DFT results

Crystal  Symmetry  System  Method  Remark  Eb(solute–vacancy), with Eb > 0 for attraction [eV]
Al3Ni2  P-3m1, No. 164  vacancy-assisted Bi migration, starting from Bi_Ni + V_Ni, lowest-energy pair with Bi moved to the Al site  r2SCAN  not checked against measurements; the host rearranges differently round the pair and the lone vacancy  2.08
titanium disilicide  Cmcm, No. 63  vacancy-assisted Ni migration, substituting for Ti, with an Ti vacancy partner, cell setting a < c < b  RPBE on r2SCAN geometries  not checked against measurements  0.07